| Compound | Functional | Remark | D-band centre of top-layer Pd relative to the Fermi level [eV] |
|---|---|---|---|
| pseudomorphic monolayer of Pd on W(110) | r2SCAN+rVV10 | the added element's arrangement is assumed | -2.68 |